Calculated properties

gaseous ZrCp⁻, triplet, anion of: (cyclopentadienyl)zirconium by ωB97M-V//ωB97X-D3(BJ) (remark: spin-contaminated) => electronic energy of the quintet relative to the triplet 0.37 eV
YAl3N4 (yttrium aluminum nitride) (space group Cm), Mo_Al center, an ordered alloy, on the 2a site with 4 N neighbours at a mean 1.95 Å by hybrid DFT (HSE06) => zero-phonon energy for hole capture at a centre of charge +1 2.06 eV, lattice relaxation energy for hole capture by the +1 charge state 1.23 eV, mean phonon energy ħω for hole capture at q = +1 58 meV, classical activation energy for non-radiative capture of a hole by the defect with charge +1 0.14 eV, peak emission energy E_em for hole capture at charge +1 (if radiative) 0.83 eV, luminescence band width at 300 K for capture of a hole by the defect with charge +1 0.70 eV
Si2N2O (space group Cmc21), vacancy of N, charge 0, spin 1/2, about C1 symmetry, nucleus: O with 2 Si at 1.62 to 1.63 Å, 1.62 Å from the atom with the most spin by r2SCAN on HSE06 geometries (remark: a lower, rearranged state exists; the state is in doubt) => ¹⁷O quadrupolar coupling constant C_Q -4.70 MHz, integrated spin magnetization in the atom's Voronoi volume 0.064 electrons
copper (space group Fm-3m), silicon as a solute on the (111) face, unreconstructed, with the A step (close-packed, with a square microfacet), on the vicinal (557) surface with terraces 12.4 Å wide, one Si per 7.6 Å of step, with Si as an adatom on the terrace, in an hcp hollow by DFT-PBEsol => height h above the ideal (unrelaxed) terrace 1.66 Å, d_min(Si-Cu) 2.27 Å
ferroelectric t-PbTiO3(001) (P4mm) between (001)-oriented platinum plates with no voltage across them, 17 cation planes thick, ending in PbO, at -1% biaxial strain, fcc Pt strained to fit the film, abrupt single-domain model, planes counted from the interface that the polarization points away from by r2SCAN+rVV10 (remark: not checked against measurements) => average cation charge from Bader analysis in cation layer 13 1.43 e, average cation charge from Bader analysis in cation layer 14 2.28 e, average cation charge from Bader analysis in cation layer 15 1.43 e, average cation charge from Bader analysis in cation layer 16 2.28 e, average cation charge from Bader analysis in cation layer 17 1.14 e
OH-terminated amorphous SiO2 (4.1 OH nm⁻²), reaction O-H* + Ru(PhEt)(Et-chd) → O-Ru(PhEt)(Et-chd·H)* (Ru(PhEt)(Et-chd) = (1-ethyl-1,4-cyclohexadiene)(ethylbenzene)ruthenium) at a full inhibitor layer of bis(dimethylamino)dimethylsilane (bound by SiMe2(NMe2)2 + H* → SiC4H12N* + C2H7N; 2.1 per nm²), less one molecule per cell,, 1.45 nm² cell by r2SCAN+rVV10 (remark: not checked against measurements; one patch of a glass that a learned potential made; the reference layer relaxed to a lower form; the slab has a lower form) => reaction energy before product desorption, relative to the separated reactants -0.11 eV
diffusion of the B interstitial or interstitialcy along the Σ19 (331)[1-10] symmetric tilt grain boundary in diamond-cubic Si, charge 0 by DFT-PBEsol (remark: not checked against measurements) => migration barrier along [1-10] 0.93 eV, migration barrier along [11-6] 1.37 eV, minimum migration barrier over directions, relative to the bulk value 0.20 eV, migration barrier in the easiest direction minus the bulk's, plus the segregation energy -0.34 eV
amorphous HfO2, reaction Hf-O + HBr → Hf-Br + H-O of one molecule with one Hf-O bond, at one 2.17 Å bond picked for a low transition state, with the attacked Hf bonded to 7 O, and the leaving O to 4 Hf at angles of 101°, 106° and 130° to the bond by PBE0-D3(BJ) on r2SCAN+rVV10 geometries (remark: a learned potential made the glass) => computed zone-center band gap of the bare supercell before adding the molecule 6.33 eV